At the PBE0 level, ordered ZrSnS$_{2.5}$Se$_{1.5}$ (P3m1, no. 156) shows a calculated largest gap near E$_{F}$ of 1.954 eV and a calculated HOMO-LUMO gap of 1.954 eV.
According to HSE06 hybrid DFT, neutral H at an interstitial site in AgBiW$_{2}$O$_{8}$ (silver bismuth tungstate) (I$\bar{4}$, no. 82) (24-atom cell) (remark: doubtful: differences from other cells or methods may come from unequal k-meshes, smearings or other settings) has a maximum site-projected spin moment of 0.444 μ_B.
According to r2SCAN meta-GGA, a neutral Cu vacancy in PdAu3Cu2In3 (P-62m) (27-atom cell) has an electronic DOS in a window of about ±0.4 eV centered on the Fermi energy of 0.348 states/eV per atom.
At the r2SCAN meta-GGA level, the barium nickel palladium phosphide BaNiPdP$_{4}$ (I$\bar{4}$m2, no. 119) (remark: doubtful: the k-mesh, or the interpolation on it, may be too coarse) shows an electronic DOS in a window of about ±0.4 eV centered on the Fermi energy of 0.337 states/eV per atom.